When Ga-site Bi in chalcopyrite AgGaS₂ (1 in 8) is calculated with r2SCAN meta-GGA, the unit cell dimension a is 5.770 Å, the length of lattice vector c is 10.68 Å, the average nearest-neighbor distance at the 4-coordinate dopant site is 2.678 Å and the volume change per atom is 3.408 %.
We ran PET-OMAD-S (machine-learned potential) on Sr₂AlGeBi in P2₁/m and found that its polycrystalline shear modulus in the Voigt-Reuss-Hill approximation is 16.60 GPa, its E_VRH is 42.07 GPa, its highest zone-center phonon frequency of the computed cell is 321.1 1/cm, its Poisson's ratio νH in the Hill approximation is 0.267, its polycrystalline longitudinal sound velocity is 3.216 km s⁻¹ and its S-wave velocity of the polycrystalline material is 1.813 km s⁻¹.
We ran PET-OMat-S (machine-learned potential) on Y₃PdCu₂ in P4/mmm and found that its atomic volume is 21.2 Å3/atom.
We ran PET-MAD-S 1.6+D3(BJ) (machine-learned potential) on Mg₃ZnHgSTe₄ in Cm (remark: doubtful: the cell and its end members may not have kept one structure) and found that its enthalpy of mixing ΔH_mix from the R3m end members Mg₃Zn₂STe₄ and Mg₃Hg₂STe₄ is -3.831 meV atom⁻¹.
When the (110) surface of RbKAu2 in Amm2 (10.0 Å film) is calculated with PET-MAD-S 1.6 (machine-learned potential), the surface energy per unit area is 0.23 J/m^2.
We ran HSE12 on a (110) film of HfFeRhAl (about 9 Å thick, with Tl for the outermost Al) (remark: doubtful) and found that its WF is 4.13 eV.
We ran mBEEF on Ba₂ScSnO₆ in Fm-3m and found that its DOS within ~0.4 eV of EF is 0.727 states/eV per atom.
When Sr-site Ca (3-fold site) in Sr₅Pt₂Sn in I4/mcm (5% Ca) is calculated with HSE06 hybrid DFT, the DOS within ~0.4 eV of EF is 0.474 states/eV per atom.
When Pb-site Bi (8-fold site) in Th₅Pb₄ in P6₃/mcm (1 in 16) is calculated with SCAN+rVV10, the DOS within ~0.4 eV of EF is 0.766 states/eV per atom.
When the (010) surface plane of RuNi₅ in Pmmn (11.2 Å film) is calculated with PBEsol+DMFT, the largest paramagnetic-state d-shell local moment at long times is 0.423 μB, the maximum short-time (τ = 0) d-shell moment is 1.594 μB and the QP mass enhancement is 1.927.
When a (100) surface slab of Pd₂Au₆Al (about 14 Å thick (on the ordered crystal's own axes), with Ag for the outermost Au) is calculated with vdW-DF3-opt2, the computed band gap is 0.00 eV.
When Sb-site Nb (site 2 of 2) in trigonal GeSb₄Te₇ (1 in 16) is calculated with rVV10 (remark: doubtful), the computed E_LUMO − E_HOMO is 0.000 eV.